{"formula": "Ti3GeC2", "sg": "P63/mmc", "xc": "r2SCAN meta-GGA", "number of electrons in occupied 3d states per Ti atom": 2.8, "centroid of the occupied Ti 3d PDOS (E_F = 0) [eV]": -2.99, "number of electrons in occupied 4s states per Ge atom": 1.5, "centroid of the occupied Ge 4s PDOS (E_F = 0) [eV]": -8.78, "number of electrons in occupied 4p states per Ge atom": 2.9, "centroid of the occupied Ge 4p PDOS (E_F = 0) [eV]": -3.24}
{"formula": "lead fluorobromide (PbBrF)", "sg": "P4/nmm", "xc": "r2SCAN meta-GGA", "number of electrons in occupied 2p states per F atom": 5.6, "band center ε_2p − E_VBM of occupied F states [eV]": -3.70}
{"formula": "Ca5Au2Ga2", "sg": "Cmce", "xc": "r2SCAN meta-GGA", "number of electrons in occupied 5d states per Au atom": 9.9, "centroid of the occupied Au 5d PDOS (E_F = 0) [eV]": -4.75, "number of electrons in occupied 4s states per Ga atom": 1.5, "centroid of the occupied Ga 4s PDOS (E_F = 0) [eV]": -5.90, "number of electrons in occupied 4p states per Ga atom": 3.1, "centroid of the occupied Ga 4p PDOS (E_F = 0) [eV]": -1.37}
{"formula": "Sc7Pd2Se2", "sg": "Imm2", "xc": "r2SCAN meta-GGA", "number of electrons in occupied 3d states per Sc atom": 1.8, "centroid of the occupied Sc 3d PDOS (E_F = 0) [eV]": -1.73, "number of electrons in occupied 4d states per Pd atom": 9.2, "centroid of the occupied Pd 4d PDOS (E_F = 0) [eV]": -3.92, "number of electrons in occupied 4p states per Se atom": 4.8, "centroid of the occupied Se 4p PDOS (E_F = 0) [eV]": -4.95}
{"formula": "La4Ir7Ge6", "sg": "Im-3m", "xc": "r2SCAN meta-GGA", "number of electrons in occupied 4s states per Ge atom": 1.4, "centroid of the occupied Ge 4s PDOS (E_F = 0) [eV]": -9.17, "number of electrons in occupied 4p states per Ge atom": 2.8, "centroid of the occupied Ge 4p PDOS (E_F = 0) [eV]": -3.60}
{"formula": "KIBrF", "sg": "R3m", "xc": "r2SCAN+rVV10", "number of electrons in occupied 3p states per K atom": 6.0, "band center ε_3p − E_VBM of occupied K states [eV]": -12.38, "number of electrons in occupied 5p states per I atom": 4.6, "band center ε_5p − E_VBM of occupied I states [eV]": -1.59, "number of electrons in occupied 4p states per Br atom": 5.4, "band center ε_4p − E_VBM of occupied Br states [eV]": -2.06}
{"formula": "PrDyYb2S6", "sg": "P21/m", "xc": "r2SCAN+rVV10", "number of electrons in occupied 5d states per Pr atom": 1.8, "number of electrons in occupied 5d states per Dy atom": 1.8, "number of electrons in occupied 5d states per Yb atom": 1.9, "number of electrons in occupied 4f states per Yb atom": 13.3, "centroid of the occupied Yb 4f PDOS (E_F = 0) [eV]": -1.63, "number of electrons in occupied 3p states per S atom": 4.7}
{"formula": "AgAu4Ga", "sg": "Imma", "xc": "r2SCAN meta-GGA", "number of electrons in occupied 4d states per Ag atom": 9.9, "centroid of the occupied Ag 4d PDOS (E_F = 0) [eV]": -4.54, "number of electrons in occupied 5d states per Au atom": 9.7, "centroid of the occupied Au 5d PDOS (E_F = 0) [eV]": -4.60, "number of electrons in occupied 4s states per Ga atom": 1.4, "centroid of the occupied Ga 4s PDOS (E_F = 0) [eV]": -6.61}
{"formula": "KAcW2O8", "sg": "C2/m", "xc": "r2SCAN meta-GGA", "number of electrons in occupied 3p states per K atom": 6.0, "band center ε_3p − E_VBM of occupied K states [eV]": -11.28, "number of electrons in occupied 6d states per Ac atom": 1.0, "band center ε_6d − E_VBM of occupied Ac states [eV]": -2.84, "number of electrons in occupied 5f states per Ac atom": 0.4, "band center ε_5f − E_VBM of occupied Ac states [eV]": -2.16}
{"formula": "MgAg14Ge", "sg": "Amm2", "xc": "r2SCAN meta-GGA", "number of electrons in occupied 4d states per Ag atom": 9.9, "centroid of the occupied Ag 4d PDOS (E_F = 0) [eV]": -4.82, "number of electrons in occupied 4s states per Ge atom": 1.8, "centroid of the occupied Ge 4s PDOS (E_F = 0) [eV]": -8.30, "number of electrons in occupied 4p states per Ge atom": 3.4, "centroid of the occupied Ge 4p PDOS (E_F = 0) [eV]": -3.25}
{"formula": "Sr2TiPd4Sb3", "sg": "P-4m2", "xc": "r2SCAN meta-GGA", "number of electrons in occupied 3d states per Ti atom": 2.8, "centroid of the occupied Ti 3d PDOS (E_F = 0) [eV]": -1.74, "number of electrons in occupied 4d states per Pd atom": 9.4, "centroid of the occupied Pd 4d PDOS (E_F = 0) [eV]": -3.47, "number of electrons in occupied 5s states per Sb atom": 1.6, "centroid of the occupied Sb 5s PDOS (E_F = 0) [eV]": -9.97}
{"formula": "Li2TcF6", "sg": "P-31m", "xc": "r2SCAN meta-GGA", "number of electrons in occupied 4d states per Tc atom": 4.5, "band center ε_4d − E_VBM of occupied Tc states [eV]": -3.17, "number of electrons in occupied 2p states per F atom": 5.6, "band center ε_2p − E_VBM of occupied F states [eV]": -4.04}
{"formula": "CaRhIrGe2", "sg": "I-4m2", "xc": "r2SCAN meta-GGA", "number of electrons in occupied 4d states per Rh atom": 8.4, "centroid of the occupied Rh 4d PDOS (E_F = 0) [eV]": -3.02, "number of electrons in occupied 5d states per Ir atom": 8.2, "centroid of the occupied Ir 5d PDOS (E_F = 0) [eV]": -3.24, "number of electrons in occupied 4s states per Ge atom": 1.5, "centroid of the occupied Ge 4s PDOS (E_F = 0) [eV]": -9.49}
{"formula": "C6H17Cl3GeO2P2", "sg": "P-1", "xc": "r2SCAN+rVV10", "number of electrons in occupied 2p states per C atom": 3.5, "band center ε_2p − E_VBM of occupied C states [eV]": -5.09, "number of electrons in occupied 3p states per P atom": 1.7, "band center ε_3p − E_VBM of occupied P states [eV]": -5.47, "number of electrons in occupied 2p states per O atom": 5.0, "band center ε_2p − E_VBM of occupied O states [eV]": -3.92}
{"formula": "RuIr6Ga", "sg": "P4/mmm", "xc": "r2SCAN meta-GGA", "number of electrons in occupied 4d states per Ru atom": 7.1, "centroid of the occupied Ru 4d PDOS (E_F = 0) [eV]": -3.69, "number of electrons in occupied 5d states per Ir atom": 7.9, "centroid of the occupied Ir 5d PDOS (E_F = 0) [eV]": -3.64, "number of electrons in occupied 4s states per Ga atom": 1.2, "centroid of the occupied Ga 4s PDOS (E_F = 0) [eV]": -7.97}
{"formula": "Mg2ScHf3N6", "sg": "C2/m", "xc": "r2SCAN meta-GGA", "number of electrons in occupied 3d states per Sc atom": 1.5, "centroid of the occupied Sc 3d PDOS (E_F = 0) [eV]": -4.26, "number of electrons in occupied 5d states per Hf atom": 2.1, "centroid of the occupied Hf 5d PDOS (E_F = 0) [eV]": -5.16, "number of electrons in occupied 2p states per N atom": 4.4, "centroid of the occupied N 2p PDOS (E_F = 0) [eV]": -4.67}
{"formula": "Cs10AlO5", "sg": "Pnnm", "xc": "r2SCAN+rVV10", "number of electrons in occupied 5p states per Cs atom": 5.9, "centroid of the occupied Cs 5p PDOS (E_F = 0) [eV]": -10.22, "number of electrons in occupied 3p states per Al atom": 0.7, "centroid of the occupied Al 3p PDOS (E_F = 0) [eV]": -3.96, "number of electrons in occupied 2p states per O atom": 5.4, "centroid of the occupied O 2p PDOS (E_F = 0) [eV]": -2.56}
{"formula": "Ca2Pt7CuP3", "sg": "I-4m2", "xc": "r2SCAN meta-GGA", "number of electrons in occupied 5d states per Pt atom": 9.0, "centroid of the occupied Pt 5d PDOS (E_F = 0) [eV]": -3.66, "number of electrons in occupied 3d states per Cu atom": 9.8, "centroid of the occupied Cu 3d PDOS (E_F = 0) [eV]": -1.92, "number of electrons in occupied 3p states per P atom": 3.8, "centroid of the occupied P 3p PDOS (E_F = 0) [eV]": -5.01}
{"formula": "NbNi2Te3", "sg": "P21/m", "xc": "r2SCAN+rVV10", "number of electrons in occupied 3d states per Ni atom": 8.9, "centroid of the occupied Ni 3d PDOS (E_F = 0) [eV]": -1.91, "number of electrons in occupied 4d states per Nb atom": 4.4, "centroid of the occupied Nb 4d PDOS (E_F = 0) [eV]": -2.69, "number of electrons in occupied 5s states per Te atom": 1.8, "centroid of the occupied Te 5s PDOS (E_F = 0) [eV]": -11.61}
{"formula": "K3BiCl6", "sg": "P21/c", "xc": "r2SCAN+rVV10", "number of electrons in occupied 3p states per K atom": 6.0, "band center ε_3p − E_VBM of occupied K states [eV]": -11.55, "number of electrons in occupied 6s states per Bi atom": 2.0, "band center ε_6s − E_VBM of occupied Bi states [eV]": -8.55, "number of electrons in occupied 6p states per Bi atom": 1.8, "number of electrons in occupied 3p states per Cl atom": 5.6}
{"formula": "Nb2O2F3", "sg": "C2/c", "xc": "r2SCAN meta-GGA", "number of electrons in occupied 4d states per Nb atom": 2.9, "band center ε_4d − E_VBM of occupied Nb states [eV]": -4.25, "number of electrons in occupied 2p states per O atom": 4.8, "band center ε_2p − E_VBM of occupied O states [eV]": -5.71, "number of electrons in occupied 2p states per F atom": 5.6, "band center ε_2p − E_VBM of occupied F states [eV]": -6.69}
{"formula": "HfTi2Sn", "sg": "Cmcm", "xc": "r2SCAN meta-GGA", "number of electrons in occupied 5p states per Sn atom": 3.2, "centroid of the occupied Sn 5p PDOS (E_F = 0) [eV]": -3.05}
{"formula": "MgPd2Sn", "sg": "P4/mmm", "xc": "r2SCAN meta-GGA", "number of electrons in occupied 4d states per Pd atom": 9.5, "centroid of the occupied Pd 4d PDOS (E_F = 0) [eV]": -3.43, "number of electrons in occupied 5s states per Sn atom": 1.4, "centroid of the occupied Sn 5s PDOS (E_F = 0) [eV]": -8.30, "number of electrons in occupied 5p states per Sn atom": 3.0, "centroid of the occupied Sn 5p PDOS (E_F = 0) [eV]": -3.87}
{"formula": "CsPuH2Cl8", "sg": "P-1", "xc": "r2SCAN+rVV10", "number of electrons in occupied 5p states per Cs atom": 6.0, "band center ε_5p − E_VBM of occupied Cs states [eV]": -5.76, "number of electrons in occupied 6d states per Pu atom": 2.5, "number of electrons in occupied 5f states per Pu atom": 4.8, "band center ε_5f − E_VBM of occupied Pu states [eV]": -1.22, "number of electrons in occupied 1s states per H atom": 0.4}